Simulation summary

formula	symmetry	case	method	remark	result
amorphous TiO2 with 4.1 OH/nm²	-	reaction C2H5O* + H2O → EtOH + OH* at a full inhibitor layer of ethanol (bound by EtOH + OH* → C2H5O* + H2O; 4.1 per nm²), 1.46 nm² periodic slab, gas held at 10 Pa	transition-state theory on ωB97M-V//r2SCAN+rVV10	r2SCAN+rVV10 missed its lab check on layers' densities and losses; one patch of a glass that a learned potential made; the loss may only thin the layer	log10 of net reaction events per site per second at 150 °C, disregarding competing reactions 0.2; log10 of net reaction events per site per second at 250 °C, disregarding competing reactions 0.3; log10 of net reaction events per site per second at 350 °C, disregarding competing reactions 0.3; log10 of net reaction events per site per second at 450 °C, disregarding competing reactions 0.4
free-standing (110) slab of tetragonal (P42/nmc) ZrO2 with 6 cation layers	-	indexed to lattice parameters 3.6, 3.6 and 5.2 Å, both faces N-substituted, each with 1 × (2 N for 3 O) per 26 Å² cell	r2SCAN+rVV10	not checked against measurements; it may have no barrier to the lower form; only metastable	relaxation of the metal-layer spacing d_1,2 compared with the bulk crystal (first layer on the side with the higher vacuum energy level) -2.7 %; relaxation of the metal-layer spacing d_2,3 compared with the bulk crystal (first layer on the side with the higher vacuum energy level) 0.6 %; relaxation of the metal-layer spacing d_3,4 compared with the bulk crystal (first layer on the side with the higher vacuum energy level) -0.1 %; relaxation of the metal-layer spacing d_4,5 compared with the bulk crystal (first layer on the side with the higher vacuum energy level) 0.4 %; relaxation of the metal-layer spacing d_5,6 compared with the bulk crystal (first layer on the side with the higher vacuum energy level) -9.0 %
Ga vacancy with added 3 H near the interface of amorphous SiO2 on amorphous InGaZnO4 (model 2)	-	a-InGaZnO4 side of interface 1, d = 2.4 Å	r²SCAN	one site in one model; the glass itself may hold the carrier; includes a wider rearrangement of the stack; an unsure charge correction; the same calculation in HSE06 missed its lab check	ε(+4/0) − E_VBM, a-InGaZnO4 0.14 eV
dissociation of adsorbed cyclo[CH2CH2CH2CH2CHCH] into cyclo[CH2CH2CH2CHCHCH]* and H* on Co(0001)	-	-	harmonic transition-state theory on RPBE//rev-vdW-DF2	-	log10 kb (s⁻¹ per site, unit coverages) at 300 °C 8.4; log10 of the fraction of gas-phase collisions with the surface that lead to reaction at 300 °C -11.2
SiHN(C(CH3)(NCH3))(CH3)* → Me-amd* + SiH* on the Cu(111) surface	-	Me-amd: N,N'-dimethylacetamidinate	harmonic transition-state theory on r2SCAN+rVV10//rev-vdW-DF2	the same calculation in rev-vdW-DF2 missed its lab check on barriers	base-10 logarithm of the forward reaction rate constant in s⁻¹ at 200 °C 8.7; base-10 logarithm of the forward reaction rate constant in s⁻¹ at 300 °C 9.4; base-10 logarithm of the forward reaction rate constant in s⁻¹ at 400 °C 9.9; log10 kb (s⁻¹ per site, unit coverages) at 300 °C 10.4
amorphous InGaZnO4 with 6.9 OH/nm²	-	reaction O-MoO2Cl* + H2O → O-MoO2(OH)* + HCl (co-reactant's ligand exchange; following O-H* + MoO2Cl2 → O-MoO2Cl* + HCl; the grafted Mo is bonded to one O and one OH of the surface), in-plane supercell area 1.16 nm²	r2SCAN+rVV10	one patch of a glass that a learned potential made	r(Mo-O), bond formed, in the product geometry 1.94 Å
Ir(111) surface with a 1/4 ML (2×2) oxygen overlayer in fcc hollow sites	-	O atom (in CO; bonded to C; one of 2 alike) of reacted W(CO)6 (split into C4O4W (on Ir and O) and 2 × CO (on Ir)), coverage 0.98 × 10¹⁴ cm⁻²	PBEsol ΔSCF on r2SCAN+rVV10 geometries	its lab check passed, but had no case like this; other products may be lower	Fermi-referenced O 1s XPS binding energy calibrated to a single measured peak 532.07 eV
Cl-covered RuAl(110) at a coverage of 1.0 Cl atoms/nm², starting from the clean surface	-	1.00 nm² slab cell	r2SCAN+rVV10	r2SCAN+rVV10's magnetism here may be an artefact; this method missed its lab check on level shifts	work function Φ 4.90 eV; change in surface work function compared with the surface before modification 0.07 eV
wurtzite AlN with compensating vacancies on 2.08% of the cation sites and compensating vacancies on 2.08% of the N sites	-	stress-free, Al47N47 cell, single domain	PBEsol	-	piezoelectric charge coefficient (d33) 7.0 pm/V; piezoelectric charge coefficient (d31) -2.8 pm/V; piezoelectric charge coefficient (d15) -3.2 pm/V; film piezoelectric modulus d33,f under substrate clamping, along c 5.20 pm/V
gaseous In(NEtMe)2	-	name: bis(ethylmethylamido)indium	ωB97M-V//ωB97X-D3(BJ)	-	N 2p character of the added electron's orbital in the geometry-optimised anion 36 %; In 5s character of the added electron's orbital in the geometry-optimised anion 29 %; In 5p character of the added electron's orbital in the geometry-optimised anion 18 %; H 1s character of the added electron's orbital in the geometry-optimised anion 7 %; rms radius of the added electron's orbital at the anion equilibrium geometry 2.4 Å
monoclinic HfO2	P21/c	Rh on Hf's site, net spin 1 μB at charge -2 and 0 μB at charge -3, in a metastable form at charge -2	HSE06	the host also self-traps holes; such values missed their lab check	spectral width of the emission at T = 0 K (h⁺ capture, initial q = -3) 0.48 eV
In2O3 with an amorphous structure	-	In atom (neighbours O at 2.06, 2.11, 2.14 and 2.17 Å; H at 1.88 Å; nearest metal In at 3.17 Å; 1.88 Å from the defect) at an O vacancy holding two H (charge +2; as one H on metal and a hydroxyl; the missing O was bonded to 4 In; nearest metals In at 2.1 Å, In at 2.5 Å, In at 2.8 Å, In at 2.9 Å and In at 3.5 Å)	r²SCAN	such values missed their lab check, which had only other elements; a learned potential made the glass	¹¹⁵In quadrupolar coupling constant C_Q 268 MHz; asymmetry parameter of the nuclear quadrupole interaction 0.75
bare TiN(100)	-	pinacolborane adsorbed, 1.16 nm² cell	transition-state theory on optB88-vdW//r2SCAN+rVV10	not checked against measurements	Arrhenius activation energy of molecular desorption at 250 °C 1.53 eV; common logarithm of k_des in s⁻¹ for the molecularly adsorbed species leaving intact at 150 °C 0.1; common logarithm of k_des in s⁻¹ for the molecularly adsorbed species leaving intact at 250 °C 3.7; common logarithm of k_des in s⁻¹ for the molecularly adsorbed species leaving intact at 350 °C 6.0; common logarithm of k_des in s⁻¹ for the molecularly adsorbed species leaving intact at 450 °C 7.7
isolated system of one neutral nitrogen atom and one neutral krypton atom	-	lowest-lying state found, measured from the free-atom dissociation limit	scalar-relativistic MP2	not checked against measurements	potential energy of interaction with the atoms 1 Å apart 45.33 eV; potential energy of interaction with the atoms 1.1 Å apart 27.76 eV; potential energy of interaction with the atoms 1.2 Å apart 17.35 eV; potential energy of interaction with the atoms 1.3 Å apart 11.20 eV; potential energy of interaction with the atoms 1.4 Å apart 7.582 eV; potential energy of interaction with the atoms 1.5 Å apart 5.451 eV
clean GaN(10-10) with its in-plane lattice constants changed by −3.0%	-	reaction NH3(g) → NH2* + H* (dissociative adsorption; NH2 goes to the Ga atom and H to the N atom) at two bonded surface atoms (bare Ga and bare N), in-plane supercell area 1.24 nm²	ωB97M-V//r2SCAN+rVV10	not checked against measurements	adsorption energy before reaction (negative if bound) -1.72 eV; reaction energy ΔE, separated reactants → product -2.57 eV
diamond cubic Si	#227	substitutional vanadium atom, atoms exchanged with reservoirs of the pure elements	HSE06	a hybrid suits this metal reservoir poorly; not checked against measurements	formation energy with the Fermi level at midgap 2.09 eV; ground-state defect charge for EF − EV = Eg/2 -1 e; defect formation energy ΔHD,q (q = -1, EF = EV) 2.66 eV